First-principles data

interstitial H in a TiN(001)/m-ZrO<sub>2</sub>(010)/TiN(001) stack with an excess of 5.5 O per nm², 3.3 angstrom beneath interface no. 1 within the electrode, 9.2×10¹³ per square centimetre by hybrid DFT (HSE06) (remark: one site in one model; only metastable here; only its sign was checked against measurements) -> electron Schottky barrier shift (positive if the effective work function rises) 0.01 eV
interstitial F in a stack of monoclinic HfO2(010) between TiN(001) electrodes, 2.3 Å inside the electrode from interface 1, 9.4×10¹³ per cm² by DFT (PBEsol) (remark: one site in one model; the defect moves or rebonds away from this site; only its sign was checked against measurements) -> electron Schottky barrier shift (positive if the effective work function rises) -0.02 eV